With r2SCAN, we obtain for tetragonal ordered Ti0.5Zr1.5Pd in P4mm a mean atomic volume of 19.0 Å3/atom.